Simulation summary

Q: What does r²SCAN+rVV10 give for the band of the skeletal bend at Si bonded to two C, N and O (mixed with the antisymmetric Hf-O stretch of O bonded to two Hf and Si; the higher in wavenumber of 2 such; one mode per cell) at the reacting site after the step SiMe2(NMe2)2 → SiMe2(NMe2)* + NMe2* on bare monoclinic HfO2(-111) (1.3 nm² cell) (remark: the product may have lower forms; less sure, as it couples to atoms that were held)?
A: The proportion of the band due to the named motion is 43 %.

Q: What does r²SCAN+rVV10 give for the band of the skeletal bend at C bonded to three C and Hf (mixed with the C-C stretch of CH3 bonded to C; the higher in wavenumber of 2 such; 2 modes per cell) at the reacting site after the step O-H* + Hf(MeCp)2Me(OMe) → O-Hf(MeCp)Me(OMe)* + MeCpH on alpha-cristobalite SiO2 (101) surface carrying 4.9 × 10¹⁴ single silanols/cm² (cell covering 1.6 square nanometres) (remark: the product may have lower forms)?
A: The proportion of the band due to the named motion is 45 %.

Task: estimate the r²SCAN+rVV10 result for the band of the bend of CH bonded to two C and Ru (mixed with the C-C stretch of CH2 bonded to two C; the 7th highest in wavenumber of 7 such; 3 modes per cell) at the reacting site after the step Ru(chd)(CO)3 → Ru(chd)(CO)2* + CO (chd = 1,3-cyclohexadiene) on hydroxylated alpha-Al2O3 (0001) carrying 15.3 × 10¹⁴ bridging OH/cm² (cell covering 1.4 square nanometres) (remark: the product may have lower forms).
Answer: proportion of the band due to the named motion 44 %

Q: What does r²SCAN+rVV10 give for the band of the antisymmetric La-O stretch of OH bonded to three La (mixed with the bend of OH bonded to three La; one mode per cell) at the reacting site before the step O-H* + SiMe3(NMe2) → O-SiMe3* + HNMe2 on hydroxylated h-La2O3(0001) (10.0 OH nm⁻²) (cell covering 1.2 square nanometres) (remark: one of several forms of this termination; less sure, as it couples to atoms that were held)?
A: The proportion of the band due to the named motion is 68 %.

Task: estimate the r²SCAN+rVV10 result for the band of the bend of CH bonded to two C, Ir and Pt (mixed with the C-C stretch of CH bonded to two C and Pt; C-C stretch of CH2 bonded to C and Ir; the 3rd highest in wavenumber of 5 such; one mode per cell) at the reacting site after the step Pt(MeCp)Me3 → C9H15Pt* + H* (Pt(MeCp)Me3 dissociates at a C-H bond of the ring's methyl) on clean Ir(111) surface (cell covering 1.0 square nanometres) (remark: the product may have lower forms).
Answer: proportion of the band due to the named motion 42 %

Task: estimate the r²SCAN+rVV10 result for the band of the symmetric Ge-Si stretch of Si bonded to two Cl and two Ge (mixed with the symmetric Si-Cl stretch of Cl bonded to Si; one mode per cell) at the reacting site after the step SiCl2(g) → SiCl2* (at the two atoms of one dimer (bare Ge and bare Ge)) on H/Si(001)-(2×1) (fully covered apart from the reacting sites) (cell covering 2.4 square nanometres) (remark: the product may have lower forms; less sure, as it couples to atoms that were held).
Answer: proportion of the band due to the named motion 47 %

Task: estimate the r²SCAN+rVV10 result for the band of the skeletal bend at C bonded to three C and Ru (mixed with the rock of CH3 bonded to C; the highest in wavenumber of 3 such; one mode per cell) at the reacting site after the step Ru(dmbd)(CO)3 → Ru(dmbd)(CO)2* + CO* (dmbd = 2,3-dimethylbutadiene) on clean Mo(110) surface (cell covering 1.1 square nanometres) (remark: the product may have lower forms).
Answer: proportion of the band due to the named motion 50 %

Q: What does r²SCAN+rVV10 give for the band of the rock of CH3 bonded to C (mixed with the C-C stretch of CH3 bonded to C; the lower in wavenumber of 2 such; one mode per cell) at the reacting site before the step O-H* + O-SiH2(NEt2)* → (O)2SiH2* + HNEt2 (earlier: SiH2(NEt2)2 binds at O-H and loses NEt2 as HNEt2) on amorphous InGaZnO4 with 6.9 OH per nm² (1.2 nm² cell) (remark: one small patch, and a learned potential made the glass)?
A: The proportion of the band due to the named motion is 53 %.

Task: estimate the r²SCAN+rVV10 result for the band of the bend of OH bonded to Al (mixed with the Al-O stretch of OH bonded to Al; 4 modes per cell) at the reacting site before the step O-H* + MoO2Cl2 → O-MoO2Cl* + HCl on (10-10) surface of AlN with one OH group bonded to each outermost aluminum and one hydrogen atom to each outermost nitrogen (cell covering 0.9 square nanometres).
Answer: proportion of the band due to the named motion 62 %

Task: estimate the r²SCAN+rVV10 result for the band of the rock of CH3 bonded to Si (the highest in wavenumber of 3 such; 3 modes per cell) at the reacting site after the step O-H* + SiMe3(NMe2) → O-SiMe3* + HNMe2 on (0001) face of beta-Si3N4 carrying 6.0 OH sites and 6.0 NH sites per nm² (cell covering 1.5 square nanometres) (remark: the product may have lower forms).
Answer: proportion of the band due to the named motion 73 %

Q: What does r²SCAN+rVV10 give for the band of the antisymmetric deformation of CH3 bonded to Si (mixed with the antisymmetric deformation of CH3 bonded to N; umbrella of CH3 bonded to N; 7 modes per cell) at the reacting site after the step SiMe3(NMe2) → SiMe3* + NMe2* on clean GaAs(110) slab (cell covering 1.4 square nanometres) (remark: the product may have lower forms)?
A: The proportion of the band due to the named motion is 78 %.

Q: What does r²SCAN+rVV10 give for the band of the rock of CH3 bonded to N (mixed with the antisymmetric deformation of CH3 bonded to N; the highest in wavenumber of 3 such; 3 modes per cell) at the reacting site after the step Ge-H* + Hf(NMe2)4 → Ge-Hf(NMe2)3* + HNMe2 on H-passivated Ge(111) surface with one H bonded to each top-layer Ge (cell covering 1.2 square nanometres) (remark: the product may have lower forms)?
A: The proportion of the band due to the named motion is 58 %.